Calculated properties

| formula | space group | system | method | result |
|---|---|---|---|---|
| rutile GeO2 | P42/mnm | Tc on Ge's site, charge -1, spin 1, about D2h symmetry, nucleus: Ge with 6 O at 1.85 to 1.93 Å, 3.42 Å from the atom with the most spin, mean of 4 alike | r²SCAN on HSE06 geometries | quadrupole coupling eQVzz/h of ⁷³Ge 10.5 MHz; net spin on the atom (in its Voronoi cell) -0.002 electrons |
| monoclinic ZrO₂ | - | V_O-Ge_Zr complex, charge -1, spin 1/2, on the O site with 3 Zr at a mean 2.09 Å, about C1 symmetry, nucleus: Ge with 2 O at 1.88 to 1.93 Å, part of the defect and with the most spin | HSE06 | quadrupole coupling eQVzz/h of ⁷³Ge -46.3 MHz; field-gradient asymmetry η 0.46; net spin on the atom (in its Voronoi cell) 0.444 electrons; net s spin on the atom (in its PAW sphere) 0.078 electrons; net p spin on the atom (in its PAW sphere) 0.206 electrons; net d spin on the atom (in its PAW sphere) 0.002 electrons |
| AlN | - | Nᵢ-Ge_Al complex, charge +1, spin 1/2, about Cs symmetry, nucleus: Ge with 4 N at 1.83 to 1.86 Å, part of the defect, 1.83 Å from the atom with the most spin | PBEsol on HSE06 geometries | quadrupole coupling eQVzz/h of ⁷³Ge -18.2 MHz; net spin on the atom (in its Voronoi cell) -0.002 electrons |